First-principles data

crystal; symmetry; system; functional; V/N [A^3/atom]
CaAgZnSi₂; I-4m2; biaxially strained by +1.5% in the (001) plane; HSEsol; 18.5